Compound, Symmetry, Theory, Remark, Formation enthalpy [eV/atom], observed
CoAl, P213, DFT (r2SCAN), doubtful: it includes the strain energy of another functional's geometry, -0.35, "CoAl (CsCl type, Pm-3m): formation enthalpy = -26.4 kcal/mol, or -0.572 eV/atom"